HSE06 hybrid DFT gives CsRbO$_{2}$Cl (Cm) a volume of 30.0 Å3/atom.

r2SCAN meta-GGA gives TiSn$_{3}$S$_{6}$Se$_{2}$ (C2/m) a hole effective mass (harmonic mean over directions) of 0.984 m0.